Formula	Space group	Theory	Theoretical E_gap [eV]
AgCrHfS4	P2/m	HSE	1.73
Ca2Cu4GeSi3	P-4m2	r²SCAN	0.00
SrVSi2O6	C2/c	r2SCAN+U	2.63
Rb2PaIr3O12	R-3m	HSE	0.73
Li2V(AsO4)(CO3)	P21/m	r²SCAN	0.94
Ca5As4	Cmce	HSE	0.80
Y3Ir2PtZn3	P-62m	r²SCAN	0.00
C26H10F2N4S2	P-1	HSE	0.89
Ca2NiRh3Sn4	P-4m2	r²SCAN	0.00
YbWN3	C2/c	HSE	2.84
half-Heusler lanthanum platinum bismuthide	-	HSE	0.00
Ca3Gd2Sb3O14	C2/m	HSE	0.00
CaPaAsO2	I4mm	r²SCAN	0.43
Rb3KAg2P2	Pm	HSE	1.82
BaZrSb2	R-3m	HSE	0.00
Ti3Fe5As4	Pm	HSE	0.00
Ta5Nb6Pd	Immm	r²SCAN	0.00
Sr3FeSbO7	I4mm	HSE	2.50
C13H8F2N4S	C2/c	HSE	2.20
GdYF6	P-6	HSE	9.93
Rb2NaAmI6	R-3m	HSE	1.73
Te2Se	Cmcm	r2SCAN+rVV10	0.00
C22H24N2O6	P-1	HSE	2.26
ScPd8Sb2	C2/m	r²SCAN	0.00